DFT results

| Crystal | Space group | Case | Functional | Remark | Result |
|---|---|---|---|---|---|
| InSn$_{5}$Ge$_{6}$Si$_{4}$ | P1 | two widely spaced dopants | SOGGA | doubtful: it includes the strain energy of another functional's geometry | pair interaction energy (negative = attractive) 0.173 eV |
| NiSn4 | P4/nbm | (100) surface, 6.3 Å film | DFT (PBEsol) | - | average nearest-neighbor distance ⟨d$_{NN}$⟩ 2.670 Å; extent of the slab's atomic coordinates along the surface normal 4.125 Å; minimum interatomic distance 2.568 Å |
| CdHg$_{2}$Zn$_{2}$Te$_{5}$(100) surface | I$\bar{4}$m2 | 6.7 Å slab | DFT (PBEsol) | - | VBM depth below vacuum 4.97 eV |
| FeIr$_{3}$ | Pm$\bar{3}$m | Ir-site Pt (Pt$_{\mathrm{Ir}}$), 8.33% Pt-doped | DFT (PBEsol) | - | density of states N(E) averaged over approximately E$_{F}$ ± 0.4 eV 1.215 states/eV per atom; spin polarisation near the Fermi level 16.79 % |
| In$_{5}$GaSe$_{3}$S$_{3}$ | P3m1 | Ga-site Si (Si$_{\mathrm{Ga}}$), 1 in every 4 substituted | MACE-MPA-0 (machine-learned potential) | doubtful: it includes the strain energy of another functional's geometry | substitution energy 0.75 eV |
| TiPdIn | P$\bar{6}$2m | - | DFT (r2SCAN) | doubtful | lowest zone-centre optic mode frequency (negative when imaginary) 75.91 cm^-1 |
| Nb$_{4}$MoGe$_{3}$ | C2/c | neutral Ge antisite on the Mo site (Ge$_{\mathrm{Mo}}$), vs. pure elements, 32 atoms/cell | DFT (r2SCAN) | - | E$_{f}$ 1.37 eV |
| LaAl$_{2}$C$_{2}$ | P$\bar{3}$m1 | neutral C vacancy (V$_{\mathrm{C}}$), vs. pure elements, 30 atoms/cell | DFT (r2SCAN) | - | E$_{f}$ 1.97 eV |
| Mn$_{3}$CoSi$_{4}$ | R3 | Co-site Ir (Ir$_{\mathrm{Co}}$), 1 in every 4 substituted | DFT (PBEsol) | - | substitution energy 0.06 eV |
| TaVW$_{4}$(110) surface | P4/mmm | 6.7 Å slab | hybrid DFT (HSE06) | doubtful: it includes the strain energy of another functional's geometry | γ$_{surf}$ 3.59 J/m^2 |
| Ba$_{2}$SrIn$_{2}$As$_{2}$P$_{2}$ | Cm | - | MACE-MPA-0+D3(BJ) (machine-learned potential) | - | formation energy per atom -0.82 eV/atom |
| WMo3P6As2 | Cm | - | AM05+U | - | density of states N(E) averaged over approximately E$_{F}$ ± 0.4 eV 0.166 states/eV per atom |